Formula & Space group & Case & Method & Remark & Result \\
\hline
WMoSe4 & P-6m2 & Re on Mo's site & r2SCAN+rVV10 with HSE06 band edges & - & luminescence band width at 300 K for capture of a hole by the defect with charge 0 0.23 eV \\
antifluorite disodium selenide & - & N at the Se position (N$_\text{Se}$) & r2SCAN+rVV10 with HSE06 band edges & - & luminescence band width at 300 K for capture of a hole by the defect with charge -1 0.43 eV \\
Te2O3F2 & P-1 & S on F's site, site 2i at 0.18 0.46 0.71 & r2SCAN+rVV10 with HSE06 band edges & further charges may be stable & emission linewidth at 300 K for electron capture by the 0 charge state 0.56 eV \\
Na$_3$SiSe$_4$ & P2$_1$/c, #14 & Sb at the Se position (Sb$_\text{Se}$), 4e site (0.48, 0.15, 0.22) & r2SCAN+rVV10 with HSE06 band edges & - & luminescence band width at 300 K for capture of a hole by the defect with charge -1 0.39 eV \\